Crystal & Symmetry & Case & Functional & Result \\
\hline
InAl7N8 & Pm & As substituting for N (site 5 of 8), 1 in 16 & PET-OMAD-S (machine-learned potential) & substitutional energy 5.39 eV \\
Ba3O2 & I41md & - & MACE-MPA-0 (machine-learned potential) & c11 30.16 GPa; c12 5.01 GPa; c13 10.17 GPa; c33 30.67 GPa; c44 3.68 GPa \\
tetragonal La2Pd3TiGe4 & No. 115 & neutral palladium vacancy (4-fold site), 30-atom cell & r2SCAN+rVV10 & N(E) within ~0.4 eV of E_F 0.479 states/eV per atom \\
tetragonal Pd2Si & No. 129 & germanium-for-silicon substitution, 1 in 8 & SOGGA & N(E) within ~0.4 eV of E_F 0.180 states/eV per atom \\
(110)-oriented cubic AuZnGe surface & No. 216 & 4.3 Å film & optPBE-vdW & work function Φ 4.73 eV \\
tetragonal Ca2Au4AgAl3 & No. 115 & - & BEEF-vdW & N(E) within ~0.4 eV of E_F 0.420 states/eV per atom \\
BSe & R3m & sheet, 2 layers & HISS & computed electronic band gap 3.71 eV \\
(101)-oriented tetragonal Hf2TaGe2 surface & No. 127 & 9.8 Å film & DFT (PBEsol) & N(E) within ~0.2 eV of E_F 0.598 states/eV per atom \\